Calculated properties

r²SCAN gives UPt₄Au [#216] a highest magnetic moment on any atom of 1.98 Bohr magnetons, a net magnetization of 0.00 T, an absolute spin polarisation at the Fermi level of 0.0 % and a ferromagnetic stabilization energy relative to the lowest competing magnetic order of -8 meV per magnetic atom.

r²SCAN predicts that CrTi₆S₈ [#6] (remark: the magnetic order is undecided) has a highest magnetic moment on any atom of 3.24 Bohr magnetons, a net magnetization of 0.01 T, an absolute spin polarisation at the Fermi level of 19 % and a ferromagnetic stabilization energy relative to the lowest competing magnetic order of 4 meV per magnetic atom.